First-principles data

* Si3N4 on polar-face Al0.25Ga0.75N, N atom (bonded to 2 Si at 1.64 to 1.65 Å with an angle of 151°; 3.8 Å from the defect's centre; 1.7 Å into the amorphous Si3N4 from the interface at the N face (000-1) of Al0.25Ga0.75N) at an N vacancy (charge -1; 1.4 Å into the amorphous Si3N4 from the interface at the N face (000-1) of Al0.25Ga0.75N) in a stack: PBEsol ΔSCF on HSE06 geometries (remark: atoms' shifts narrowly missed their lab check; one small model of the interface; includes this model's interface dipole) core-level N 1s binding-energy shift (relative to the mean line inside the Al0.25Ga0.75N without the defect) -1.90 eV, initial-state part of the N 1s shift (relative to the mean line inside the Al0.25Ga0.75N without the defect) -2.18 eV, final-state (screening) part of the N 1s shift (relative to the mean line inside the Al0.25Ga0.75N without the defect) 0.28 eV
* gaseous IrO(OH)2⁺, singlet, cation of: dihydroxooxoiridium: r²SCAN-D4//ωB97X-D3(BJ) electronic energy of the triplet relative to the singlet 0.23 eV
* amorphous multicomponent oxide with In, Ga and Zn cations in a mole ratio of 1:2:1, O atom (neighbours Ga at 1.85 Å (which has 4 O), Zn at 1.94 Å (4 O), In at 2.21 Å (6 O); H at 2.11 Å; 2.11 Å from the defect) at interstitial H (charge 0; as H on metal; nearest metals Zn at 1.8 Å, Ga at 2.2 Å, In at 3.2 Å, In at 3.3 Å and Ga at 3.3 Å): LAK on r²SCAN geometries (remark: a learned potential made the glass; the structure isn't a minimum in HSE06; this form is never the stable one in HSE06) isotropic ¹⁷O hyperfine coupling -87.0 MHz, principal ¹⁷O hyperfine value (smallest in size) -51.0 MHz, principal ¹⁷O hyperfine value (middle in size) -52.0 MHz, principal ¹⁷O hyperfine value (largest in size) -157 MHz
* Si–N scission by HF(aq) at Si(NH2)2-NH in cyclo-Si(NH2)2NH(SiH2NH)2 (Si3N4 cluster model), extra explicit waters: 3, etchant: 1 M, mechanism: associative: ωB97M-V/SMD//B3LYP-D4 (remark: this method missed its lab check) Gibbs energy of the fourth intermediate relative to the separated reactants (adduct, 25 °C) -7.3 kJ/mol, Gibbs energy of the product complex relative to the separated reactants (25 °C) -83.9 kJ/mol
* amorphous In-Ga-Zn oxide (In:Ga:Zn = 1:3:2), Ga atom (bonded to 4 O; 3.43 Å from the defect) at an O vacancy (charge +2; the missing O was bonded to 2 Ga and 1 Zn; nearest metals Ga at 2.3 Å, Zn at 2.7 Å, Ga at 3.2 Å, Ga at 3.4 Å and Zn at 3.5 Å): r²SCAN (remark: not checked against measurements; a learned potential made the glass; without the cell's charged background, about 0.2 eV higher per unit of positive charge; with the core hole its sign may differ) initial-state Ga 1s binding-energy shift (relative to its element's mean in the defect-free film) -0.04 eV, initial-state Ga 1s binding-energy shift (relative to the same atom without the defect) 0.05 eV
* monoclinic zirconium oxide in P21/c, No. 14, carbon on the oxygen site (C_O), charge +1, spin 1/2, on the O site with 3 Zr at a mean 2.09 Å, about C1 symmetry, nucleus: Zr with 7 O at 2.04 to 2.31 Å, 3.22 Å from the atom with the most spin: HSE06 (remark: this charge is never the stable one; the isotropic part lacks core polarization) axial ⁹¹Zr hyperfine coupling b (A∥ = a + 2b) -1.66 MHz
* Si2N2O with an amorphous structure, one H2 molecule: r²SCAN+rVV10 (remark: not checked against measurements; a learned potential made the glass) solution energy at the lowest site (from the free gas, negative if bound, median over 5 cells) -0.07 eV, solution energy at the lowest site with zero-point energy (from the free gas, negative if bound, median over 5 cells) 0.03 eV
* bilayer of α-In2Se3-type In2S3 (fourfold side up) on α-In2Se3-type In2S3 (fourfold side down) in AbBcA CaBbC stacking, site letters run upward through the stack, cations lowercase and anions uppercase: rev-vdW-DF2 (remark: not checked against measurements) valence band maximum relative to the vacuum above -5.668 eV, conduction band minimum relative to the vacuum above -4.752 eV
* α-cristobalite SiO2(101) surface with 4.9 single silanol groups per nm², C atom (in C4H11NSi; bonded to 3 H and Si; one of 2 alike) of the adsorbed product of the step O-SiMe2(NMe2)* + H → O-SiMe2(NMeCH2)* + H2 (earlier: SiMe2(NMe2)2 binds at O-H and loses NMe2 as HNMe2), adsorbate coverage of 0.61 per nm²: r²SCAN ΔSCF on r²SCAN+rVV10 geometries (remark: not checked against measurements; the product may have lower forms) core-level C 1s binding-energy shift (relative to C bonded to 3 H and Si in gaseous SiMe2(NMe2)2) 0.37 eV, initial-state part of the C 1s shift (relative to C bonded to 3 H and Si in gaseous SiMe2(NMe2)2) 0.78 eV, final-state (screening) part of the C 1s shift (relative to C bonded to 3 H and Si in gaseous SiMe2(NMe2)2) -0.41 eV
* AlN (aluminium nitride), vacant nitrogen site (Va_N), total magnetic moment 0 μB for q = +3 and 1 μB for q = +2: HSE06 (remark: such energies were too low in their lab check) vertical emission energy if radiative (electron capture at charge +3) 3.52 eV, vertical photoionization energy (hole release from charge +3) 2.07 eV
* the gas-phase ion-pair formation e⁻ + AsN → As⁻ + N⁺ + e⁻, parent molecule: arsenic mononitride: PBE0-D3(BJ)//ωB97X-D3(BJ) (remark: not checked against measurements) thermochemical threshold energy at 0 K 18.43 eV
* Mg-Si co-doped wurtzite AlN with 16.7% Mg and 16.7% Si on the cation sites, (0001) layer biaxially strained by +1%, one Al32Mg8Si8N48 quasirandom cell, no configurational averaging: PBEsol (remark: not checked against measurements) static permittivity perpendicular to c (at fixed strain) 8.85, static permittivity along c (at fixed strain) 10.27
* glassy InGaZnO4, In atom (bonded to 6 O; 3.27 Å from the defect) at an O vacancy holding two H (charge 0; as two H on metals; the missing O was bonded to 3 In and 1 Zn; nearest metals In at 1.8 Å, Zn at 2.0 Å, In at 2.2 Å, In at 2.6 Å and Ga at 3.5 Å): HSE06 on r²SCAN geometries (remark: such values missed their lab check, which had only other elements; a learned potential made the glass; includes a lasting rearrangement of the glass) quadrupole coupling C_Q of ¹¹⁵In -139 MHz
* polar orthorhombic (Pca21) ZrO2 with Ti on 6.25% of the cation sites, clamped to the polar phase's (001) plane at -2% biaxial strain, in its own lowest orientation, one quasi-random Zr30Ti2O64 cell: HSE06 on r²SCAN+rVV10 geometries (remark: not checked against measurements) calculated band gap (counting any defect levels) 4.70 eV
* Au3Cd in Pm-3m, r2SCAN structure: HSE06 ballistic conductance per area (across the (001) plane) 0.823 ×10¹⁵ S/m², ballistic conductance per area (across the (110) plane) 0.869 ×10¹⁵ S/m², ballistic conductance per area (across the (111) plane) 0.841 ×10¹⁵ S/m²
* β-ZrF4(100) bearing one additional ZrF4 unit, reaction Zr* + 4 F* + 2 HNMe2(g) → ZrF2(NMe2)2(g) + 2 HF(g) at the added Zr atom (originally bonded to 6 F), surface unit cell of 1.54 nm²: r²SCAN+rVV10 (remark: this method missed its lab check on which materials etch) overall reaction energy per atom removed 4.35 eV
* gas-phase dissociative ionization e⁻ + Co(EtCp)2 → Co(EtCp)⁺ + EtCp + 2 e⁻: r²SCAN-D4//ωB97X-D3(BJ) (remark: not checked against measurements) thermochemical threshold energy at 0 K 10.49 eV
* the gas-phase dissociative ionization e⁻ + IrCl2Br2 → IrCl2Br⁺ + Br + 2 e⁻: B2GP-PLYP-D3(BJ)//ωB97X-D3(BJ) (remark: not checked against measurements; a ground state's spin is unsure) thermochemical threshold energy at 0 K 11.18 eV
* Mo(110) precovered with 0.5 ML O in threefold hollow sites (2×1), with 21.5 F/nm² then adsorbed, reaction 1/2 F2(g) → F(surface), surface unit cell of 1.12 nm²: rev-vdW-DF2//r²SCAN+rVV10 (remark: r2SCAN+rVV10 missed its lab check; a rebuilt layer, which a real surface needn't reach) mean reaction energy (from zero up to this coverage) -3.33 eV, mean reaction energy (from 14.3 per nm² up to this coverage) -3.32 eV
* Co native oxide surface model: wurtzite CoO(0001), 5.7 OH/nm², all bridging, reaction [C2H3O2]* + MoO2Cl2 → Cl* + [C2H3O2]MoO2Cl* at a full inhibitor layer of acetic acid (bound by AcOH + OH* → C2H3O2* + H2O; 5.7 per nm²), in-plane cell area 1.40 nm², pressure of the gas 10 Pa: transition-state theory on optB88-vdW//r²SCAN+rVV10 (remark: not checked against measurements; from a constrained structure, not a true saddle; its electronic state is in doubt; this method nearly closes the oxide's gap; with estimated vibrations) log10 of the rate constant of the reaction from the adsorbed state in s⁻¹ (400 °C) 12.6, log10 of the forward rate per site in s⁻¹, ignoring the reverse reaction (400 °C) 2.8
* 4H-carborundum in P63mc, No. 186, aluminum–carbon complex (Al_Si–C_Si), 4H polytype, charge -1, C1 symmetry, local vibrational mode: the 2nd highest of 3, in a phonon gap: PBEsol at r²SCAN's lattice (remark: its lab check passed, but had no case like this) harmonic wavenumber 702 cm-1
* bare TiN(100) surface, O atom (bonded to Mo, and to Ti of the surface; one of 2 alike) of intact adsorbed MoO2Cl2, adsorbate coverage of 0.86 per nm²: PBEsol ΔSCF on r²SCAN+rVV10 geometries (remark: not checked against measurements) core-level O 1s binding-energy shift (relative to O bonded to Mo in gaseous MoO2Cl2, after adding the adsorbate-free surface's work function) -5.54 eV
* β-trisilicon tetranitride, iridium on the silicon site (Ir_Si), total magnetic moment 1 μB for q = 0 and 2 μB for q = -1: DD-r²SCAN (remark: the spin is unsure; from an extrapolated curve; such barriers missed their lab check, and real ones can be far lower) classical capture barrier from the configuration-coordinate curves (hole capture at charge -1) 2.13 eV
* pair of neutral Ba and Au atoms in vacuum, collision: head-on, energy: CM frame, electronic state: lowest found: scalar-relativistic LDA (remark: not checked against measurements) distance of closest approach (at 1 eV) 2.014 Å, distance of closest approach (at 3 eV) 1.931 Å, distance of closest approach (at 10 eV) 1.759 Å, distance of closest approach (at 30 eV) 1.539 Å, distance of closest approach (at 100 eV) 1.272 Å, distance of closest approach (at 300 eV) 1.031 Å
* gas-phase dissociative ionization e⁻ + BH3(NMe3) → BH2(NMe3) + H⁺ + 2 e⁻: ωB97M-V//ωB97X-D3(BJ) (remark: not checked against measurements) thermochemical threshold energy at 0 K 17.84 eV
* the aqueous reaction H2O + Si(OH)3(AsH2) → Si(OH)4 + AsH3, undissociated molecules at 1 mol/L in pure water, no explicit solvent: ωB97M-V/SMD//B3LYP-D4 (remark: checked against only a few measurements) Gibbs energy of reaction at 25 °C -92.3 kJ/mol, electronic energy of reaction -77.8 kJ/mol
* near-interfacial V_O defect with one S atom added, a-HfO2 on a-In2O3, distance from interface 1 into the amorphous HfO2: 1.0 Å: r²SCAN (remark: one site in one model; a lower structure may be missing; not checked against measurements) binding energy (positive if bound) relative to a free S atom (charge +2 before and after) 3.05 eV, binding energy (positive if bound) relative to a free S atom (Fermi level at the VBM of amorphous In2O3) 3.05 eV, binding energy (positive if bound) relative to a free S atom (Fermi level at mid-gap of amorphous In2O3) 3.05 eV, binding energy (positive if bound) relative to a free S atom (Fermi level at the CBM of amorphous In2O3) 3.05 eV
* α-Al2O3 in R-3c, Mo on Al's site, charge +3: PBEsol on-site force constant of Mo (softest direction) 36.1 eV/Å², on-site force constant of Mo (intermediate direction) 42.2 eV/Å², on-site force constant of Mo (stiffest direction) 42.2 eV/Å²
* gaseous TaCl4(hfac), hfac: hexafluoroacetylacetonato: PBE0-D3(BJ) dipole moment 2.21 D, HOMO energy -8.79 eV, calculated HOMO-LUMO gap 4.55 eV, zero-point energy 191.4 kJ/mol, standard entropy at 298 K 615 J/(mol K), harmonic wavenumber of the strongest infrared band 1251 cm-1
* LuSi (lutetium monosilicide) in Cmcm, No. 63, Lu excess of 0.2 at.%: PBEsol + transition-state theory with r²SCAN vibrations (remark: the same calculation in r2SCAN missed its lab check on diffusion in compounds; a lower path may exist) Arrhenius activation energy at 300 °C of the net-transport (not tracer) diffusivity of Si (along b) 3.96 eV, log10 of the net-transport (not tracer) diffusivity of Si in cm²/s at 100 °C (along b) -55.2, log10 of the net-transport (not tracer) diffusivity of Si in cm²/s at 300 °C (along b) -36.5, log10 of the net-transport (not tracer) diffusivity of Si in cm²/s at 400 °C (along b) -31.3
* pseudomorphic Ni on Rh(110): r²SCAN+rVV10 (remark: this method missed its lab check on wetting; the slab's magnetism may be an artefact; two layers have merged into one denser, buckled layer) energy per atom to add monolayer 3 from the unstrained bulk metal 0.07 eV
* aqueous equilibrium [SnCl3]⁻ + Cl⁻ ⇌ [SnCl4]²⁻: DLPNO-CCSD(T)/CBS//B3LYP-D4 plus ωB97M-V/SMD solvation with no outer waters (remark: the same calculation in ωB97M-V/SMD missed its lab check; the method's mean absolute error on like measurements is 9.5 log units) log10 of the binding constant at 25 °C -2.2